As dangling bond (backed by two Ga) with added SH near the interface of Al2O3 on As-terminated GaAs(001), 0.7 Å into the GaAs from interface 1, the upper As-terminated (001) face of GaAs against Al2O3 by HSE06 (remark: one site in one model; the passivant doesn't stay bonded at the defect; the defect moves or rebonds away from this site) => net spin moment (charge state 0) 0.00 μB
substitutional Sc on the Hf site in freestanding 1T-HfS₂ monolayer by HSE06 (remark: such sites, shapes and spins missed their lab check) => net spin moment (charge +1) 0.0 μB, distance from the Sc atom to its nearest neighbour, S (charge +1) 2.51 Å, Bader charge of the Sc atom (charge +1) 1.88 e, net spin moment (charge -1) 0.0 μB, distance from the Sc atom to its nearest neighbour, S (charge -1) 2.58 Å, Bader charge of the Sc atom (charge -1) 1.91 e
substitutional carbon (C_O) with additional hydrogen near the a-SiO₂/a-InGaZnO₄ heterointerface, 4.0 Å into the amorphous InGaZnO4 from interface 1 by HSE06 (remark: one site in one model; the passivant doesn't stay bonded at the defect; its depth differs with its charge) => net spin moment (charge state +5) 0.00 μB
V_Si near the SiO₂/4H-SiC(11̄00) interface, 3.8 Å into the 4H-SiC from interface 2, at a site bonded to 4 C by HSE06 (remark: one site in one model) => net spin moment (charge state -2) 2 μB, shortest distance across the vacancy, C-C (charge state -2) 3.33 Å, largest Hirshfeld spin of one atom, on C (charge state -2) 0.51 μB
interface-adjacent O interstitial in the Al₂O₃/Al₀.₂₅Ga₀.₇₅N(0001) heterostructure, 0.9 Å into the amorphous Al2O3 from interface 1, the Ga face, (0001), of Al0.25Ga0.75N against Al2O3, bonded to 3 Al at charge +1, bonded to 3 Al at charge -2 by HSE06 (remark: one site in one model) => net spin moment (charge state -1) 1 μB, length of the O atom's shortest bond, to Al (charge state -1) 1.798 Å, intrinsic atomic orbital (IAO) charge of the O atom (charge state -1) -0.72 e, largest Hirshfeld spin of one atom, on O (charge state -1) 0.55 μB
an adatom of vanadium on free-standing monolayer 2H-WS2 by HSE06 (remark: such sites, shapes and spins missed their lab check) => net spin moment (charge -1) 6 μB, distance from the V atom to its nearest neighbour, S (charge -1) 2.33 Å, height of the V atom above the sheet's outer atomic plane (charge -1) 1.43 Å, Bader charge of the V atom (charge -1) 0.70 e
O interstitial near the interface of SiO₂ and Si₀.₅Ge₀.₅(001) strained to Si, 8.6 Å into the Si0.5Ge0.5 from interface 1, bonded to 2 Si at charge 0 by HSE06 (remark: one site in one model) => net spin moment (charge state 0) 0.00 μB, length of the O atom's shortest bond, to Si (charge state 0) 1.610 Å, intrinsic atomic orbital (IAO) charge of the O atom (charge state 0) -0.91 e
one F atom on free-standing graphene with a four-atom hole (one C and its three neighbours) whose 6 rim atoms each carry one H, at its deepest site by HSE06-D3(BJ) on r2SCAN+rVV10 geometries => net spin moment 1 μB